- Ru$_{2}$Al$_{3}$ (I4/mmm), Br bound to the Al vacancy, energetically preferred site on the aluminum sublattice, bromine adjacent to 5 Ru and 5 Al: r²SCAN+rVV10 on rescaled r²SCAN geometries (remark: not checked against measurements; the small cell strains the interstitial, raising its energy) E$_{b}$ of interstitial Br to the vacancy (no ZPE, E$_{b}$ > 0 for attraction) 6.20 eV, energy released when the vacancy captures an interstitial Br atom (positive if exothermic, with r²SCAN zero-point correction) 6.21 eV
- TiAl (titanium aluminide) (P4/mmm), Br bound to the Ti vacancy, Br adjacent to 4 Ti and 8 Al: PBEsol on rescaled r²SCAN geometries (remark: not checked against measurements; run without spin, though r2SCAN would give the crystal moments) E$_{b}$ of interstitial Br to the vacancy (no ZPE, E$_{b}$ > 0 for attraction) 3.52 eV, energy released when the vacancy captures an interstitial Br atom (positive if exothermic, with r²SCAN zero-point correction) 3.54 eV
- WN (tungsten mononitride) (Pm$\bar{3}$m), Br bound to the N vacancy, Br adjacent to 4 W and 8 N: PBEsol on rescaled r²SCAN geometries (remark: not checked against measurements; the lowest interstitial has a host atom off its site, which may take a high barrier to reach; in the undisturbed crystal it would dissolve less, bind to vacancies much more strongly and perhaps move faster; the small cell strains the interstitial, raising its energy; the small cell strains the trapped impurity, raising its energy) E$_{b}$ of interstitial Br to the vacancy (no ZPE, E$_{b}$ > 0 for attraction) 2.84 eV, energy released when the vacancy captures an interstitial Br atom (positive if exothermic, with r²SCAN zero-point correction) 2.84 eV
- Ni$_{3}$Al (trinickel aluminide) (Pm$\bar{3}$m), Br bound to the Ni vacancy, Br adjacent to 8 Ni and 4 Al: r²SCAN+rVV10 on rescaled r²SCAN geometries (remark: not checked against measurements; run without spin, though r2SCAN would give the crystal moments; the small cell strains the interstitial, raising its energy) E$_{b}$ of interstitial Br to the vacancy (no ZPE, E$_{b}$ > 0 for attraction) 4.79 eV, energy released when the vacancy captures an interstitial Br atom (positive if exothermic, with r²SCAN zero-point correction) 4.82 eV
- TaC (tantalum carbide) (Fm$\bar{3}$m), Br bound to the C vacancy, Br adjacent to 6 Ta and 12 C: PBEsol on rescaled r²SCAN geometries (remark: not checked against measurements; the small cell strains the interstitial, raising its energy) E$_{b}$ of interstitial Br to the vacancy (no ZPE, E$_{b}$ > 0 for attraction) 5.57 eV, energy released when the vacancy captures an interstitial Br atom (positive if exothermic, with r²SCAN zero-point correction) 5.57 eV